compound & symmetry & method & average volume per atom [A^3/atom] \\
\hline
Ni2CrO2(BO3) & Pbam & r²SCAN+U & 9 \\
tetragonal NaInGeSe$_{4}$ & I-4, no. 82 & r²SCAN+rVV10 & 28 \\